amorphous InGaZnO4, O atom (bonded to 2 In, 1 Ga and 1 Zn; 3.16 Å from the defect) at interstitial H (charge -1; as H on metal; nearest metals Zn at 1.7 Å, In at 2.1 Å, Zn at 2.9 Å, Ga at 3.0 Å and In at 3.2 Å) | r²SCAN (remark: not checked against measurements; a learned potential made the glass; usually not the lowest form at this charge; includes a lasting rearrangement of the glass; without the cell's charged background, about 0.2 eV higher per unit of positive charge; with the core hole its sign may differ) | O 1s binding energy shift in the initial-state approximation, relative to the O mean in the pristine film 0.04 eV | initial-state O 1s core-level binding energy shift relative to the same atom in the defect-free structure 0.17 eV